MACE-MPA-0 (machine-learned potential) gives CCrV (P3m1) an elastic stiffness coefficient c44 of 83.39 GPa, an isotropic Poisson ratio (VRH) of 0.320, a speed of sound (longitudinal, polycrystalline) of 8.269 km s⁻¹, a shear sound speed (polycrystalline) of 4.258 km s⁻¹ and an elastic-constant Debye temperature TD of 653.1 K.
MACE-MPA-0 (machine-learned potential) gives Sr3ZnGe3Si2 (P-62m) an elastic stiffness coefficient c44 of 23.62 GPa, an isotropic Poisson ratio (VRH) of 0.319, a speed of sound (longitudinal, polycrystalline) of 3.774 km s⁻¹, a shear sound speed (polycrystalline) of 1.944 km s⁻¹ and an elastic-constant Debye temperature TD of 225.4 K.
Stillinger-Weber (force field) predicts that CdS₅SeZn₅ (P3m1) has an elastic stiffness coefficient c44 of 27.92 GPa, an isotropic Poisson ratio (VRH) of 0.327, a speed of sound (longitudinal, polycrystalline) of 5.265 km s⁻¹, a shear sound speed (polycrystalline) of 2.670 km s⁻¹ and an elastic-constant Debye temperature TD of 322.4 K.
PET-OMAD-S (machine-learned potential) gives scheelite-type CaO₄Se an elastic stiffness coefficient c44 of 39.07 GPa, a highest Γ-point phonon frequency of the simulation cell of 838.4 cm^-1, an isotropic Poisson ratio (VRH) of 0.281, a speed of sound (longitudinal, polycrystalline) of 5.820 km s⁻¹, a shear sound speed (polycrystalline) of 3.213 km s⁻¹ and an elastic-constant Debye temperature TD of 462.0 K.
GGA-PBEsol predicts that CdIn₂N₄Sn (I-42m) has an elastic stiffness coefficient c44 of 76.57 GPa, an isotropic Poisson ratio (VRH) of 0.332, a speed of sound (longitudinal, polycrystalline) of 5.369 km s⁻¹, a shear sound speed (polycrystalline) of 2.690 km s⁻¹ and an elastic-constant Debye temperature TD of 360.6 K.
Stillinger-Weber (force field) gives Cd2Zn2SSe3 (P3m1) an elastic stiffness coefficient c44 of 28.91 GPa, an isotropic Poisson ratio (VRH) of 0.276, a speed of sound (longitudinal, polycrystalline) of 4.529 km s⁻¹, a shear sound speed (polycrystalline) of 2.517 km s⁻¹ and an elastic-constant Debye temperature TD of 287.6 K.
PET-OMat-S (machine-learned potential) gives CaNiPtSi₂ (I-4m2) an elastic stiffness coefficient c44 of 55.24 GPa, an isotropic Poisson ratio (VRH) of 0.342, a speed of sound (longitudinal, polycrystalline) of 4.848 km s⁻¹, a shear sound speed (polycrystalline) of 2.376 km s⁻¹ and an elastic-constant Debye temperature TD of 311.9 K.
PET-OMat-S (machine-learned potential) predicts that HKRb₂Te (P4/mmm) has an elastic stiffness coefficient c44 of 8.41 GPa, an isotropic Poisson ratio (VRH) of 0.227, a speed of sound (longitudinal, polycrystalline) of 2.837 km s⁻¹, a shear sound speed (polycrystalline) of 1.687 km s⁻¹ and an elastic-constant Debye temperature TD of 170.3 K.